First-principles data

We ran DFT-r2SCAN on copper segregated at the W(001)∥TiN(001) coincidence interface (solute replacing the most compressed W atom, one per 0.80 nm², 8:9 surface-cell coincidence, 45° rotation, strain on TiN -0.2% and -0.2%) (remark: not checked against measurements; an idealized interface, with no sites tried inside the TiN) and found that its segregation energy from substitutional solution in bulk tungsten (negative when the solute is bound) is -1.74 eV. When Mo at the Σ5 (310)[001] symmetric tilt grain boundary in bcc W (substituting on the most open W site, one solute atom per 0.79 nm²) is calculated with DFT-r2SCAN (remark: this method missed its lab check), the segregation energy from substitutional solution in bulk tungsten (negative when the solute is bound) is -0.10 eV.